Calculated properties

| formula | symmetry | case | method | remark | result |
|---|---|---|---|---|---|
| LaCuZnAl₂ | I4̄m2 | in the unit cell of LaAuZnAl₂ | r²SCAN | - | DOS within ~0.2 eV of EF 0.411 states/eV per atom; polarization-averaged intraband plasma energy 5.255 eV; basal-plane Drude plasma energy ħω_p 5.074 eV; Drude plasma energy ħω_p along the c axis 5.597 eV; direction-averaged ρλ 13.72 10⁻¹⁶ Ω m²; basal-plane ρλ 14.72 10⁻¹⁶ Ω m² |
| V6Mo | R-3 | -3% biaxial strain in the (0001) plane | HSE | - | computed energy gap 0.00 eV |
| Sn₂Sb₂STe₄ | P3̄m1 | - | LDA | doubtful: the gap is so narrow that the bands may be crossed or inverted | computed smallest direct gap 0.050 eV |
| TiPt₆Pd | P4/mmm | biaxially strained by +2% in the (001) plane | HSE | - | DOS within ~0.2 eV of EF 0.704 states/eV per atom; ⟨σ∥⟩ (tension positive) 4.378 GPa |